DFT results

[mBEEF] Li2SiSO6 (R3): m_e* = 1.03 m_e
[DFT-LDA] tetragonal BaAuZn2Pb (I4mm), lattice parameters set to BaAuZn2Ge values: density of states N(E) averaged over approximately E_F ± 0.2 eV = 0.377 states/eV per atom
[DFT-LDA] hexagonal CaRh3Ga2 (P6/mmm): density of states N(E) averaged over approximately E_F ± 0.2 eV = 0.511 states/eV per atom
[PET-MAD-S 1.6 (machine-learned potential)] tetragonal Ta2TiNb12 (I4/m), -0.75% strain applied along the [001] axis: strain energy = 0.217 meV/atom, uniaxial stress (tension positive) = -0.495 GPa
[HSE06 hybrid DFT] tetragonal MgCd2HgS4 (I-42m): onset of the high-absorption region (α ≥ 10/μm) = 3.685 eV, reflectance R at λ = 589 nm = 17.22 %, optical constant n at 589 nm = 2.418, Im(ñ) at 589 nm = 0.004, optical constant n at 193 nm = 2.493, Im(ñ) at 193 nm = 1.104
[DFT (PBEsol)] orthorhombic Au2Cu3NiBi2 (Amm2) (remark: without LO-TO splitting): top zone-centre optical mode = 209 1/cm
[LDA+U] calcite-type manganese(II) carbonate: highest spin magnetic moment among all atomic sites = 4.506 μB; vs lab value: ordered moment 5 μB (calcite, for Mn)
[DFT (PBEsol)] tetragonal Hf4CAs (I41md): mean atomic volume = 19.2 Å^3/atom
[HSE06 hybrid DFT] Ba3CaHf2O8 (P-3m1), on the lattice of Ba3CaGe2O8 (remark: doubtful: two programs disagree under PBEsol): computed band gap = 5.30 eV
[r2SCANh] rhombohedral K2CdSnI6 (R3), -1% (0001) biaxial strain: computed band gap = 1.97 eV
[PBEsol+DMFT] triclinic Lu3CuO6 (P-1), +3% strain applied along the [010] axis: largest local d moment surviving at long times in the paramagnet = 0.019 μB, max. d-shell μ_inst = 0.811 μB
[r2SCAN meta-GGA] tetragonal ordered Si0.5Ge0.5S2 (I-4): harmonic average of the effective mass of holes over crystal directions = 1.213 m_e